Simulation summary

Crystal	Case	Theory	Remark	net GPC (Si, 100 °C) [atoms/nm²]	net GPC (Ti, 100 °C) [atoms/nm²]	net GPC (Si, 200 °C) [atoms/nm²]	net GPC (Ti, 200 °C) [atoms/nm²]	net GPC (Si, 300 °C) [atoms/nm²]	net GPC (Ti, 300 °C) [atoms/nm²]
thermal ALD of TiSi2 on Si/Ti-terminated C54-TiSi2(131) (axes a < b < c) from TiBr4, then SiHCl3, then H2	doses: 10 Pa for 2 s then 100 Pa for 10 s then 100 Pa for 10 s, with 5 s purges	a mean-field microkinetic model on r2SCAN+rVV10//rev-vdW-DF2 (worse than guessing on published processes)	this model missed its lab check; some by-products' volatility is assumed; no growth of TiSi2; that may be false, as this functional puts deposition too far uphill	0.00	0.00	0.00	0.00	0.00	0.00